| compound | theory | interfacial energy [J/m2] |
|---|---|---|
| PtGe$_{2}$–BeTe(001) interface | r2SCAN | 0.81 |
| Ta$_{2}$Co–diamond(111) interface | r2SCAN | 2.19 |